Calculated properties

Q: What does PBEsol give for AgAlSiTe4 [I-4, No. 82]?
A: The hole effective mass (harmonic mean over directions) is 0.247 m₀, the shear modulus (VRH average) is 19.23 GPa, the Hill-averaged Young's modulus is 48.52 GPa, the c11 is 49.38 GPa, the c12 is 23.36 GPa and the c13 is 27.27 GPa.